DFT results

Q: What does transition-state theory on HSE06-D3(BJ)//r2SCAN+rVV10 give for the reaction [C4H9S]* + MoO2Cl2 → Cl* + [C4H9S]MoO2Cl at a full inhibitor layer of butanethiol (bound by BuSH + F* → C4H9S* + HF; 4.2 per nm²), less one molecule per cell, on F-terminated amorphous HfO2 (6.7 F nm⁻²) (supercell area 1.19 nm², p_gas = 10 Pa) (remark: not checked against measurements; from a constrained structure, not a true saddle; one patch of a glass that a learned potential made; other bonds change too; the slab has a lower form; the true top may be higher; with estimated vibrations)?
A: The log10 of the net turnover frequency in s⁻¹ at 250 °C, neglecting competing reactions is 2.0, the log10 of the net turnover frequency in s⁻¹ at 400 °C, neglecting competing reactions is 1.8 and the log10 of the net turnover frequency in s⁻¹ at 550 °C, neglecting competing reactions is 1.4.

Q: What does transition-state theory on rev-vdW-DF2//r2SCAN+rVV10 give for the reaction C4H4N* + H2 → pyrrole + H* at a full inhibitor layer of pyrrole (bound by pyrrole → C4H4N* + ½ H2; 3.9 per nm²) on bare TiN(100) surface (supercell area 1.78 nm², p_gas = 10 Pa) (remark: r2SCAN+rVV10 missed its lab check on layers' densities and losses)?
A: The Arrhenius activation energy for desorption of the gaseous product at 250 °C is 0.59 eV and the log10 of the first-order rate constant for desorption of the gaseous product in s⁻¹ at 250 °C is 12.0.